Crystal; Symmetry; Method; Plasma frequency [eV]; Rms Fermi velocity [×10⁵ m/s]; Resistivity times mean free path [×10⁻¹⁶ Ω m²]; Lowest plasma frequency [eV]; Highest plasma frequency [eV]; Resistivity times mean free path along best axis [×10⁻¹⁶ Ω m²]
Mg4HfPt15; P4/mmm; r²SCAN; 4.77; 4.06; 9.93; 3.79; 5.19; 8.28
Ag2ZnGa; P4/mmm; r²SCAN; 7.96; 13.0; 10.6; 7.61; 8.13; 10.3